| crystal | symmetry | system | theory | remark | result |
|---|---|---|---|---|---|
| Co2PtY5 | Fmmm | Fe at the Co position, 1 in every 8 substituted | optPBE-vdW | - | electronic DOS in a window of about ±0.4 eV centered on the Fermi energy 0.925 states/eV per atom |
| ordered Mg0.5Zn0.5Hf0.5Zr0.5 | P4mm | W at the Hf position, 1 in every 8 substituted | r²SCAN+SOC | - | electronic DOS in a window of about ±0.4 eV centered on the Fermi energy 0.669 states/eV per atom |
| Pt12Sn3Ti | P4/mmm | neutral Sn-on-Pt antisite (site 2 of 5), 32 atoms/cell | DFT-PBEsol | - | electronic DOS in a window of about ±0.4 eV centered on the Fermi energy 0.518 states/eV per atom |
| D019 Ir3W | - | Ge at the W position, 1 in every 6 substituted | vdW-DF | - | electronic DOS in a window of about ±0.4 eV centered on the Fermi energy 0.517 states/eV per atom |
| Nb2TiZn6 | P6/mmm | - | vdW-DF-cx | - | electronic DOS in a window of about ±0.4 eV centered on the Fermi energy 0.623 states/eV per atom |
| Cl4OOsTl | - | 2D form | r²SCAN+SOC | - | electronic DOS in a window of about ±0.4 eV centered on the Fermi energy 0.442 states/eV per atom |
| Al4Mg5Zn4 | P-1 | neutral Al-on-Zn antisite, 26 atoms/cell | DFT-PBEsol | - | electronic DOS in a window of about ±0.4 eV centered on the Fermi energy 0.404 states/eV per atom |
| HfPd5Zn | P4/mmm | neutral Zn-on-Hf antisite, 28 atoms/cell | vdW-DF2 | - | electronic DOS in a window of about ±0.4 eV centered on the Fermi energy 0.505 states/eV per atom |
| Ge3La2MnRh4 | P-4m2 | neutral La-site vacancy, 30 atoms/cell | DFT-r2SCAN | not the ground state | electronic DOS in a window of about ±0.4 eV centered on the Fermi energy 0.529 states/eV per atom; spin polarisation in the vicinity of the Fermi level -6.71 %; net spin magnetic moment per cell 12.37 Bohr magnetons; highest spin moment of any atom 4.035 Bohr magnetons |
| A15 Ta3Au | Pm-3n | V substituting for Ta, 1 in 24 | DFT-HSE06 | - | electronic DOS in a window of about ±0.4 eV centered on the Fermi energy 0.799 states/eV per atom; spin polarisation in the vicinity of the Fermi level 5.61 %; net spin magnetic moment per cell 6.186 Bohr magnetons; highest spin moment of any atom 1.898 Bohr magnetons |
| 1T-platinum diselenide | P-3m1 | - | vdW-DF3-opt2 | doubtful: the average over energy may be far from the value at the Fermi level itself, and can even change the other way | electronic DOS in a window of about ±0.4 eV centered on the Fermi energy 0.266 states/eV per atom |
| ordered PtSe1.8Te0.2 | P3m1 | neutral Se-site vacancy (site 6 of 9), 60 atoms/cell | DFT-r2SCAN | - | electronic DOS in a window of about ±0.4 eV centered on the Fermi energy 0.239 states/eV per atom |
| Ga4InMg11Y16 | I4/mmm | - | DFT-HSE06 | - | electronic DOS in a window of about ±0.4 eV centered on the Fermi energy 0.641 states/eV per atom |
| AlGa2Ir3 | P4/mmm | - | LDA (VWN) | doubtful: the average over energy may be far from the value at the Fermi level itself, and can even change the other way | electronic DOS in a window of about ±0.4 eV centered on the Fermi energy 0.394 states/eV per atom |
| ordered Hf0.25Zr0.75N | C2/m | C at the N position (next to 1 Hf and 5 Zr), dopant: C, 6.25% | DFT-PBEsol | - | electronic DOS in a window of about ±0.4 eV centered on the Fermi energy 0.323 states/eV per atom |
| MoSe4Ta | - | neutral Ta-on-Mo antisite in a sheet, 36 atoms/cell | DFT-PBEsol | - | electronic DOS in a window of about ±0.4 eV centered on the Fermi energy 0.524 states/eV per atom |